At the r2SCAN level, La3Rh4Sn2 in C2/m shows an interband ε2 (0.5 eV) of 51, an interband ε2 (0.75 eV) of 44, an interband ε2 (1 eV) of 31, an interband ε2 (1.25 eV) of 24, an interband ε2 (1.5 eV) of 21 and an interband ε2 (2 eV) of 17.
According to r2SCAN, CrPt8Cu2 in C2/m has a nearest neighbours (Pt–Cu) of 2.66 Å, a nearest neighbours (Pt–Pt) of 2.69 Å and a nearest neighbours (Cr–Pt) of 2.70 Å.
At the r2SCAN level, Nb3Mn8In in Cm shows an electrons per atom (filled shells, Nb 4d) of 4.4, a band centre from the Fermi level (filled shells, Nb 4d) of -2.00 eV, an electrons per atom (filled shells, Mn 3d) of 5.7, a band centre from the Fermi level (filled shells, Mn 3d) of -2.91 eV, an electrons per atom (filled shells, In 5s) of 1.2 and a band centre from the Fermi level (filled shells, In 5s) of -6.63 eV.
According to r2SCAN+U, AgV6O15 in P-1 has a states at the Fermi level of 0.091 per eV per atom.
At the r2SCAN level, NaInP2O7 in P21/c shows a calculated band gap of 4.78 eV.
At the r2SCAN+rVV10 level, Y4ScTe5 in I4/m shows an energy of formation of -1.49 eV per atom.
At the r2SCAN level, NaLiNpS3 in P2_1/m shows an electron mass (along b) of 4.5 m_e.
According to r2SCAN, Ba3Cu in P4/mmm has a colour CIELAB (L*) of 75, a colour CIELAB (a*) of 4, a colour CIELAB (b*) of 6 and a colour CIELAB (C*) of 7.
At the r2SCAN level, BaCaPt2Ga4 in Amm2 shows an electrons per atom (filled shells, Ga 4p) of 2.4 and a band centre from the Fermi level (filled shells, Ga 4p) of -3.08 eV.
At the r2SCAN + spin-orbit coupling level, SiCl4 in P21/c shows a valence spin splitting of 0.00 meV, a valence spin splitting coefficient α of 0.00 eV Å, a conduction spin splitting of 0.00 meV and a conduction spin splitting coefficient α of 0.00 eV Å.
According to r2SCAN, YNi4Sn6 in I-42m has an energy of formation of -0.24 eV per atom.
At the r2SCAN+rVV10 level, K3PaTe8 in I-42m shows an energy above hull of 61 meV/atom, a cohesive energy of 3.26 eV/atom, a density of 4.81 g/cm³ and a formation energy with spin-orbit coupling of -0.798 eV/atom.